Cu$_{6}$ZnGe (space group P-6m2) | GGA-PBEsol | a-axis length: 5.148 angstrom | unit-cell edge length c: 4.182 angstrom
MgCdS$_{2}$ (space group P4/mmm) | GGA-PBE (remark: doubtful: the gap is so narrow that the bands may be inverted) | hole eff. mass (directional harmonic avg.): 0.398 m₀
Ti$_{2}$AlN MAX phase, (11-20) facet, slab thickness = 6.0 Å | DFT-LDA | density of states within about 0.2 eV of the Fermi energy: 0.718 states/eV per atom
Cd3S2Se (space group P3m1), As substituting for S (site 2 of 2), 1 in 8 | r2SCAN+D3(BJ)-ATM (remark: doubtful: the moment doesn't fit the electron count, so bands are partly filled on this k-mesh) | calculated max. energy gap near E$_{F}$: 0.875 eV | calculated energy separation between the highest filled and lowest empty states: 0.000 eV
ZrNiSi2 (space group Pmn21), (100) surface, 5.8 Å film | GGA-PBEsol | electron work function: 4.19 eV
MoSiC$_{2}$ (space group P6$_{3}$mc), neutral Mo-site vacancy (V$_\text{Mo}$), vs. pure elements, 32 atoms/cell | GGA-PBE | ΔE$_{f}$: 2.36 eV
MgZnO$_{2}$ (space group R3m), (11-20) facet, slab thickness = 8.1 Å | rigid-ion Morse (force field) | surface energy: 1.28 J m⁻²
MoSi2-type Ti$_{2}$Zn, (001) facet, slab thickness = 21.4 Å | r²SCAN | density of states within about 0.2 eV of the Fermi energy: 1.075 states/eV per atom